[HSE06] baddeleyite-type hafnium(IV) oxide, complex of a H interstitial and a Ti atom occupying a Hf lattice site, spin magnetic moments of 1 and 2 μB in charge states -2 and -3, respectively (remark: the pair isn't bound at some charges; the host also self-traps holes; such energies were too low in their lab check): E_em for hole capture at q = -3 (vertical, if radiative) = 4.52 eV
[BEEF-vdW on rescaled rev-vdW-DF2 geometries] near-surface diffusion of O deeper into Co/Si-terminated CoSi₂(110), 1.2 × 10¹⁴ O atoms/cm², migration from the most favorable site no deeper than 2.15 Å to the most favorable one 2.15–4.3 Å deep (remark: not checked against measurements; not the effective barrier, as the route passes a lower minimum that would trap the atom): energy of the saddle point relative to the starting site, without zero-point energy = 0.58 eV
[transition-state theory on RPBE//r2SCAN+rVV10] otherwise clean AlAs(110), reaction Al(CH3)2* → AlCH3* + CH3* (decomposition of an adsorbed fragment; the group's CH3 moves to a surface Al atom that is bonded to its site, and its Al atom bonds to a surface As atom that is two bonds from its site) at two bonded surface atoms (Al-CH3 and As-Al(CH3)2), 1.36 nm² cell (remark: r2SCAN+rVV10 missed its lab check on barriers; the surface rearranged as it relaxed; this method's largest rise lies between other states): lg(k/s⁻¹), path start → TS, at 400 °C = 11.7, lg(k/s⁻¹), path start → TS, at 550 °C = 12.0, lg(k/s⁻¹), path start → TS, at 700 °C = 12.2
[r²SCAN] A-lanthanum sesquioxide, complex of a Sr atom occupying a La lattice site and a Hf atom occupying a La lattice site, defect charge -2, O site with CN = 4, host d(O–La) = 2.37–2.45 Å: Bader charge of one La atom 5.0 Å from the defect center = 2.07 e, Bader charge of one La atom 5.1 Å from the defect center = 2.08 e, Bader charge of one O atom 5.2 Å from the defect center = -1.39 e, Bader charge of one La atom 5.4 Å from the defect center = 2.08 e
[HSE06] oxygen vacancy in amorphous In–Sn–Zn–O (In:Sn:Zn = 4:1:1) (remark: a learned potential made the glass; probably too shallow; leaves out levels buried in the valence band; some of its traps are shallow in r2SCAN, and may ionise in a larger cell): σ(occupied KS defect level) over sites, q = 0 = 0.40 eV
[ωB97M-V/SMD//B3LYP-D4] Si–N bond cleavage by H₃PO₄ together with H₃O⁺ in the silicon nitride cluster model Si(NH₂)F₂-NHSiH₃ in aqueous solution, 3 additional explicit water molecules, 1 M preassociated etchant, associative pathway (remark: this method missed its lab check; probably overstates the barrier, as another protonated group would leave first; ωB97M-V's Si-N barriers are far below those from measured etch rates): Gibbs free energy of activation ΔG‡ at 25 °C for the greatest climb from the reactants or any previously reached minimum = 54.3 kJ mol⁻¹, log10 of the reaction rate per bond in 1/s from the Eyring equation at 25 °C with the preassociated etchant complex at 1 M = 3.3
[r2SCAN+rVV10 on rescaled PBEsol geometries] cubic platinum (Fm-3m), (7 -1 1) free surface, stepped surface with (100) terraces, unreconstructed (remark: not checked against measurements): surface energy = 2.38 J/m²
[r2SCAN on r2SCAN+rVV10 geometries] hydroxylated monoclinic ZrO2(-111), with 4.5 bridging OH per nm², C atom (bonded to 3 H and C) of intact adsorbed RuCpEt(CO)2, coverage 0.75 per nm²: ground-state Bader charge of C = 0.03 e, Bader charge of C with the core hole (hole charge included) = -1.06 e, core-hole-induced increase in the adsorbate's Bader electron count (overestimates CT) = 0.06
[r2SCAN on HSE06 geometries] bixbyite In2O3 (Ia-3), Ge on In's site next to Zn on In's site, charge +1, spin 1/2, on the In site with 6 O at a mean 2.18 Å and the In site with 6 O at a mean 2.19 Å, about C1 symmetry, nucleus: In with 6 O at 2.14 to 2.26 Å, 4.71 Å from the atom with the most spin (remark: a lower, rearranged state exists; the isotropic part lacks core polarization): indium-115 isotropic HFC constant = -111 MHz, ¹¹⁵In anisotropic HF coupling A_aniso (A∥ = A_iso + 2A_aniso) = 2.93 MHz
[r²SCAN] hexagonal tantalum diboride (P6/mmm), F at a vacancy trap on the B sublattice (remark: not checked against measurements; the real crystal is probably full of vacancies, unlike this ideal one): base-10 logarithm of the number of vacancies per host atom needed to bind half of the fluorine atoms at 100 °C = -25.4, base-10 logarithm of the number of vacancies per host atom needed to bind half of the fluorine atoms at 400 °C = -14.4, base-10 logarithm of the number of vacancies per host atom needed to bind half of the fluorine atoms at 800 °C = -9.3
[r2SCAN+rVV10] polar orthorhombic (Pca21) HfO2 with Lu on 6.25% of the cation sites and compensating vacancies on 1.56% of the O sites, (111) film at 0% biaxial strain, one quasi-random Hf30Lu2O63 cell, uniform polarization reversal through the tetragonal structure (remark: not checked against measurements): energy barrier to polarisation reversal, ΔE_b = 67.9 meV per formula unit, energy difference between the reversed and initial states at fixed dopant positions = 11.5 meV per formula unit, P_s = ΔP/2 along the c axis = 49.8 μC/cm², out-of-plane P_s = 29.0 μC/cm²
[r2SCAN ΔSCF on r2SCAN+rVV10 geometries] pristine (010) facet of β-phase Ga₂O₃, F atom (in F4Mo; bonded to Mo, and to Ga of the surface; F-Mo 2.15 Å, F-surface Ga 1.87 Å) of reacted MoF6 (split into F4Mo (on Ga and O) and 2 × F (on Ga)), surface coverage 0.73 nm⁻² (remark: not checked against measurements; the surface is metastable, as it has a lower form; other products may be lower): E_B(F 1s) − E_B(F 1s, F bonded to Mo in MoF₆ gas) = -1.79 eV, initial-state contribution to the fluorine 1s chemical shift from fluorine bonded to molybdenum in MoF₆ vapour = -0.95 eV, final-state term of ΔBE(F 1s) vs. gas-phase MoF₆ (reference F bonded to Mo) = -0.84 eV
[r²SCAN] tetragonal moly disilicide (I4/mmm), Ir atom occupying a Si lattice site (remark: not checked against measurements; may not be converged with the cell's size): heat of solution of iridium (references: bulk Ir and bulk Si) = 3.18 eV
[binary-encounter-Bethe (BEB) theory on G0W0 levels//ωB97X-D3(BJ)] gaseous TiO(OH), name: hydroxooxotitanium (remark: not checked against measurements): rate coefficient for ionization by electron impact (Maxwell–Boltzmann distribution, k_BT_e = 2 eV) = 3.2e-16 m³/s, rate coefficient for ionization by electron impact (Maxwell–Boltzmann distribution, k_BT_e = 3 eV) = 2.2e-15 m³/s, rate coefficient for ionization by electron impact (Maxwell–Boltzmann distribution, k_BT_e = 5 eV) = 1.3e-14 m³/s, rate coefficient for ionization by electron impact (Maxwell–Boltzmann distribution, k_BT_e = 10 eV) = 6e-14 m³/s
[PBEsol] bare Mo(110), band of the O-C stretch of CH bonded to two C and O (mixed with the C-C stretch of CH3 bonded to C; one mode per cell) at the reacting site after the step AlMe2(OiPr) → AlMe(OiPr)* + Me*, 1.1 nm² cell (remark: the product may have lower forms): mean internuclear distance r of the bonds taking part in the stretch = 1.459 angstrom
[r²SCAN] indium monophosphide, native In interstitial, most favourable atomic arrangement for each defect charge: relaxation volume in charge state +2 with the Fermi level at the valence band maximum = 32.3 Å^3, relaxation volume for q = +2, E_F at the CBM = 59.7 Å^3, dE_f/dε_∥ ((001) biaxial strain, tension positive, charge state +2, E_F = E_VBM) = -125 meV/%, dE_f/dε (uniaxial stress ∥ [110], tensile ε > 0, q = +2, E_F = E_VBM) = -62 meV/%
[harmonic transition-state theory on RPBE//rev-vdW-DF2] reaction Sc(N(CH3)2)3* → Sc(N(CH3)2)2* + N(CH3)2* on Al/Sc-terminated Al3Sc(111) precovered with 15.3 Al per nm², in-plane cell area 2.03 nm² (remark: the surface itself rearranges; only an estimate, as no saddle converged; may be too fast, as any rise to the separated fragments isn't counted): log10 of the fraction of gas-phase collisions with the surface that lead to reaction at 300 °C = 0.0
[r²SCAN] HfB2 (P6/mmm), interstitial Ni (remark: not checked against measurements; may not be converged with the cell's size; it pushes an atom of B off its site): solution energy of Ni relative to bulk Ni = 6.15 eV
[PBEsol ΔSCF on r2SCAN+rVV10 geometries] clean Ru(0001) surface, C atom (bonded to N and 3 C; C-N 1.47 Å, C-C 1.53 Å) of intact adsorbed Mo(NtBu)2(NMe2)2, surface coverage 0.63 nm⁻² (remark: its lab check passed, but had no case like this; partly dissociated, with a bond stretched by over 18%): C 1s binding energy (referenced to the Fermi level, calibrated to one measured line) = 286.06 eV
[r2SCAN+rVV10//rev-vdW-DF2] splitting of surface-bound H₂O₂ into 2 surface-bound OH fragments on the (111) face of iridium already carrying 2.9 PF₃ per square nanometer, in-plane cell area 1.03 nm² (remark: the same calculation in rev-vdW-DF2 missed its lab check on clean surfaces' barriers; any barrier to entering the layer is left out): saddle-point energy with respect to the gaseous reactant = -0.74 eV
[PBEsol] W substitution for Al at the coincidence-lattice interface between Al₃Sc(111) and O-terminated α-quartz SiO₂(0001), area per solute 0.87 nm², supercell with 3:4 surface cells, rotation angle 30°, in-plane strains in SiO₂ of 1.7% and 1.7% (remark: the same calculation in r2SCAN missed its lab check; an idealized interface, with no sites tried inside the SiO2; the partner has distorted; a lower structure may exist; the conductor would break within itself first; the fracture surfaces are metastable; the bare oxygen-rich face may have a lower form): Rice-Wang embrittlement energy per solute atom, signed negative for embrittlers and positive for cohesion enhancers, solute ending up on the Al₃Sc fracture surface = 0.23 eV
[r2SCAN ΔSCF] MIM structure with a monoclinic HfO₂(010) dielectric, TiN(001) electrodes and 3.7 × 10¹⁴ cm⁻² of excess O, Hf atom (bonded to 5 O at 1.94 to 2.25 Å and 1 H at 2.21 Å; bonded to the added H; 3.0 Å into the monoclinic HfO2(010) from the electrode's outer plane) at H on O's site (2.0 Å into the monoclinic HfO2(010) from the electrode's outer plane) in a stack (remark: atoms' shifts narrowly missed their lab check; one small model of the interface; a final state screened by an electron from the metal, up to 1 eV under the poorly screened one; the shift's zero is unsure by a few tenths of an eV; the frozen core made Hf's shifts 21% too large in test molecules): Hf 4f binding energy shift referenced to the average in defect-free monoclinic HfO₂(010) at 3–5.5 Å from the metal = -0.16 eV
[r²SCAN] amorphous indium gallium oxide with an atomic In:Ga ratio of 1:1, O atom (bonded to 3 In and 1 Ga at 1.90 to 2.29 Å), defect-free quenched configuration #8 (remark: such values missed their lab check; a learned potential made the glass): ¹⁷O quadrupolar coupling constant C_Q = 2.32 MHz, quadrupole asymmetry parameter η = 0.27
[rev-vdW-DF2] reaction SiH4* + F* → SiH3* + HF* on Si-terminated MnP-type RhSi(011) (axes b < a < c) precovered with 10.1 F per nm², in-plane cell area 1.58 nm² (remark: this method missed its lab check on clean surfaces' barriers; the surface itself rearranges; the layer rearranges into a lower form than its reference; an adsorbed state may be short-lived; it may split as it lands; the layer has a lower arrangement that the search missed; the barrier may be too high, as the path starts above the reactants' lowest state; may include a further rebuilding of the surface): barrier height from the separately adsorbed reactants = 2.31 eV